First-principles data

When an unsupported 8-cation-layer Hf0.5Zr0.5O2 (110) slab cleaved from the monoclinic P21/c phase (alternating Hf and Zr planes, 2 H2O adsorbed per 38 Å² cell on each surface) is calculated with r2SCAN+rVV10 (remark: not checked against measurements), the surface relaxation of the metal-layer spacing d_1,2 compared with the bulk crystal (first layer outermost, mean of both surfaces) is -6.3 %, the surface relaxation of the metal-layer spacing d_2,3 compared with the bulk crystal (first layer outermost, mean of both surfaces) is 2.5 %, the surface relaxation of the metal-layer spacing d_3,4 compared with the bulk crystal (first layer outermost, mean of both surfaces) is -1.7 % and the surface relaxation of the metal-layer spacing d_4,5 compared with the bulk crystal (first layer outermost, mean of both surfaces) is 1.0 %.

When an unsupported 6-cation-layer ZrO2 (010) slab cleaved from the monoclinic P21/c phase (uncapped, biaxial strain: +1.5%) is calculated with one-shot HSE06 on r2SCAN+rVV10 orbitals and geometries (remark: not checked against measurements; the k-mesh can miss a band edge), the electron affinity from the bulk CBM, averaged over both surfaces is 3.39 eV.

When a surface Ti atom (bonded to 8 Si, and to O of the adsorbate; level with the adsorbate-free surface's top heavy atom; one of 2 alike) beside intact adsorbed HCOOH on clean (001) face of TiSi2 in the C54 structure (areal coverage of 0.64 per square nanometer) is calculated with r2SCAN on r2SCAN+rVV10 geometries (remark: the thin slab distorts; the surface is metastable, as it has a lower form), the ground-state Bader charge of Ti is 1.29 e, the QTAIM charge of Ti in the presence of the core hole, including the hole's charge is 0.89 e and the spread of the Ti 2p3/2 initial-state shifts across like atoms (highest minus lowest) is 0.07 eV.

We ran DD-r2SCAN on the Si_{Al}–O_{N} complex in AlN (most favourable atomic arrangement for each defect charge) (remark: the pair may not be bound; not checked against measurements) and found that its Ω_rel for q = +2 with EF at the valence-band maximum is -3.0 Å³, its defect relaxation volume in charge state +2 at EF = E_CBM is 11.1 Å³, its rate of change of the formation energy with equibiaxial tensile strain in (001), charge +2, Fermi level at the top of the valence band is 264 meV/% and its strain derivative of the defect formation energy under uniaxial tension along [100], charge state +2, Fermi level at the VBM is 94 meV/%.

When one impact of a neutral 25 eV Ar atom on clean W(110) surface (incident along the normal, on a line that passes 1.57 Å from W at the top and 1.69 Å from W at the top, slab at 0 K, at the moment of the greatest force on the projectile) is calculated with r2SCAN (remark: not checked against measurements; one trajectory, not a mean), the P.E. w.r.t. the resting slab and a non-interacting projectile is 15.64 eV.

When the reaction CH3CHCH* → CH3CCH* + H* on Al/Ni-terminated NiAl(110) is calculated with RPBE//rev-vdW-DF2, the barrier height from the adsorbed reactant to the transition state is 0.80 eV.

When the reaction Zn* + 2 F* + 2 THF(g) → Zn vacancy + ZnF2(THF)2(g) at a top Zn atom (originally bonded to 4 F and 1 O) on fluorinated wurtzite ZnO(10-10), with 11.9 F per nm² (1.34 nm² cell) is calculated with r2SCAN+rVV10 (remark: not checked against measurements; the surface is metastable, as it has a lower form), the overall reaction energy per removed atom is 1.01 eV.

We ran rev-vdW-DF2//r2SCAN+rVV10 on MoO2Cl2 adsorbed on a full inhibitor layer of (dimethylamino)trimethylsilane (bound by SiMe3(NMe2) + H* → SiC3H9* + C2H7N; 3.4 per nm²) on amorphous InGaZnO4 film surface with an areal OH density of 6.9/nm² (slab cell with a surface area of 1.16 nm²) (remark: not checked against measurements; one patch of a glass that a learned potential made; the slab has a lower form) and found that its molecular E_ads, negative for exothermic adsorption is -0.27 eV.

When the point defect Re_{Si} in sinoite (Si2ON2) is calculated with DD-RSH-CAM, the closest rhenium–nitrogen distance, charge state -3 is 1.63 Å, the Re dopant offset from the lattice site at q = -3 is 1.00 Å, the closest rhenium–nitrogen distance, charge state -4 is 1.76 Å and the Re dopant offset from the lattice site at q = -4 is 0.56 Å.

We ran transition-state theory on ωB97M-V//r2SCAN+rVV10 on bis(cyclopentadienyl)dimethylhafnium adsorbed on a full inhibitor layer of acetic acid (bound by AcOH + OH* → C2H3O2* + H2O; 3.4 per nm²), less one molecule per cell, on amorphous SiO2 with 4.1 OH per nm² (1.45 nm² cell, gas at 10 Pa) (remark: not checked against measurements; one patch of a glass that a learned potential made; the slab has a lower form; with estimated vibrations) and found that its log10 of the equilibrium fractional coverage by the intact molecule at 250 °C, ignoring reactions is -6.3.

We ran r2SCAN+rVV10 on the etch step (*Si)2(*SiCl)SiCl + HCl(g) → (*Si)2SiCl2 + *SiHCl (HCl breaking the Si-Si dimer bond; biaxially strained by +2%) on chlorine-passivated Si(100)-2×1 surface with one chlorine atom on each dimer atom (1.23 nm² slab model) (remark: this method missed its lab check on barriers; a lower path may exist) and found that its forward barrier from the adsorbed state is 1.58 eV, its barrier height relative to the separated reactants is 1.43 eV, its reverse barrier is 1.76 eV and its overall barrier height (largest energy of any state relative to any preceding state) is 1.58 eV.

When BH3* → BH2* + H* on Ir(111) precovered with 7.8 F/nm² (lateral cell area: 1.03 nm²) is calculated with harmonic transition-state theory on RPBE//rev-vdW-DF2 (remark: no saddle was found on the path), the log10 of the rate constant of the forward reaction in s⁻¹ at 200 °C is 11.3, the log10 of the rate constant of the forward reaction in s⁻¹ at 300 °C is 11.7, the log10 of the rate constant of the forward reaction in s⁻¹ at 400 °C is 12.1 and the 300 °C reverse rate constant per site at unit coverages, log10(k/s⁻¹) is 13.0.